First-principles data

Compound; Symmetry; Method; Result
Rb₂AuInI₆ (rubidium gold indium iodide); Cm; HSE06; computed smallest direct gap 2.26 eV
Au₃TaSe₄ (gold tantalum selenide); P4̄3m; r2SCAN+rVV10; "shear modulus G 16 GPa; Young's modulus 42 GPa"